Simulation summary

Compound & Symmetry & Method & Remark & Result \\
\hline
Rb$_2$CuCrI$_6$ & P$\bar{3}$m1, No. 164 & SevenNet-l3i5 (machine-learned potential) & without LO-TO splitting & highest zone-center phonon 178 cm-1 \\
Ti$_2$Co$_3$Ga & R$\bar{3}$m, No. 166 & GGA-PBEsol & - & lattice constant a 4.781 Å; lattice constant c 11.26 Å; density 7.650 g/cm³; mean distance to the nearest neighbour 2.463 Å \\